Simulation summary

Q: What does r²SCAN fit to orders, mean field give for Mn3Se2S (Cmcm) (transition: Néel)?
A: The mean-field T_N from exchange constants fitted to magnetic orderings is 675 K.

Task: estimate the PBE0 result for cubic ytterbium(II) fluoride (non-spin-polarized).
Answer: calculated band gap 2.7 eV

Task: estimate the DFT (r2SCAN) result for orthorhombic IrO4V (No. 47).
Answer: mass per unit volume 8.30 g/cm3, energy relative to competing phases 33 meV per atom, cohesive energy (E_coh) 5.63 eV per atom and DOS(EF) 0.30 per eV per atom

Task: estimate the DD-r²SCANH with spin-orbit coupling result for tetragonal AgAsCl6Cs2 (No. 99).
Answer: calculated band gap 1.8 eV

Q: What does r²SCAN+rVV10 give for LaPtTe (Pnma)?
A: The total magnetic moment per atom is 0.0 μB per atom.

Q: What does DFT-PBE give for cubic BiRhS (No. 198)?
A: The atomic volume is 20 Å³/atom.

Q: What does DFT (r2SCAN) give for Mn2InSbTe (I4mm)?
A: The E_form is -0.3 eV per atom.

Task: estimate the HSEsol result for cubic NbS4Tl3 (No. 217).
Answer: E_form -0.7 eV per atom

Task: estimate the DFT (r2SCAN) result for tetragonal BeCN2 (No. 122) (non-spin-polarized).
Answer: atomic volume 9 Å³/atom

Q: What does DFT (r2SCAN) give for rhombohedral Li2MgMn3O8 (No. 166)?
A: The calculated band gap is 2.1 eV.

Task: estimate the DFT (r2SCAN) result for KLi6WO6 (R-3m).
Answer: mass per unit volume 4.35 g/cm3, energy relative to competing phases 46 meV per atom and cohesive energy (E_coh) 4.64 eV per atom

Task: estimate the DFT (r2SCAN) result for monoclinic O32Pb7Sr16Ti (No. 10).
Answer: calculated band gap 1.9 eV

Task: estimate the r²SCAN+rVV10 result for monoclinic MnO4Sn (No. 13).
Answer: atomic volume 10 Å³/atom

Task: estimate the hybrid DFT (HSE06) result for monoclinic manganese(III) fluoride (MnF3) (No. 15).
Answer: maximum on-site magnetic moment 3.27 Bohr magnetons and saturation magnetization 0.85 T
In the lab, it shows an ordered moment of 4 μB (monoclinic, for Mn, neutron diffraction).

Q: What does DFT (r2SCAN) give for monoclinic Be5H11Li (No. 14)?
A: The atomic volume is 8 Å³/atom.

Task: estimate the DFT (r2SCAN) result for monoclinic NbO8Ti3 (No. 10) (remark: the magnetic order is undecided).
Answer: maximum on-site magnetic moment 0.11 Bohr magnetons, saturation magnetization 0.05 T, spin polarization ratio at the Fermi energy (absolute value) 64 % and energy of the lowest non-ferromagnetic order relative to the ferromagnetic state 2 meV per magnetic atom

Q: What does DFT-PBE give for alpha-cadmium sulfate (No. 31)?
A: The E_form is -1.3 eV per atom.
As measured, it has a formation enthalpy of -933.4 kJ/mol, or -1.612 eV/atom (single crystal, 298 K).

Q: What does r²SCAN+rVV10 give for orthorhombic cobalt manganite (CoMn2O4) (No. 74)?
A: The E_form is -1.9 eV per atom.

Task: estimate the r²SCAN+U+rVV10 result for Ni4CrCl10 (P-1) (remark: the magnetic order is undecided).
Answer: total magnetic moment per atom 0.0 μB per atom

Task: estimate the r²SCAN+U result for monoclinic Cr2O5Si (No. 15).
Answer: total magnetic moment per atom 0.0 μB per atom

Q: What does r²SCAN+U give for trigonal AsCoO4 (No. 149)?
A: The mass per unit volume is 5.63 g/cm3, the energy relative to competing phases is 59 meV per atom and the DOS(EF) is 0.08 per eV per atom.

Task: estimate the hybrid DFT (HSE06) result for monoclinic Mg6S9Y2 (No. 12).
Answer: E_form -1.8 eV per atom

Q: What does DFT-PBE give for monoclinic La2MgO6Sn (No. 14)?
A: The E_form is -2.8 eV per atom.

Task: estimate the DFT (r2SCAN) result for tetragonal lanthanum aluminum germanide (LaAlGe) (No. 105).
Answer: smallest principal value of the plasma frequency tensor 1.68 eV, highest Drude plasma frequency along any direction 1.92 eV, rms group velocity of electrons at the Fermi energy 4.56 10⁵ m/s, resistivity–mean free path product 69.3 10⁻¹⁶ Ω m², (ρλ)_min (best transport axis) 64.2 10⁻¹⁶ Ω m² and ρ × λ (worst-case axis) 82.5 10⁻¹⁶ Ω m²